Simulation summary

BN (space group Fmm2) | rev-vdW-DF2 | calculated E_gap 3.35 eV; vs experiment: BN (phase not stated): band gap 6.4 eV (300 K, indirect)
W2Se3Te (space group P3m1), at 4 GPa | PBE0@PBE | calculated E_gap 1.66 eV
Cd2Hg2SeTe3 (space group Cm), +3.38% shear strain between [100] and [010] | HSE | calculated E_gap 0.23 eV
SnTiBa2O6 (space group P4/mmm), -2.25% biaxial strain in the (001) plane | HSE | calculated E_gap 4.46 eV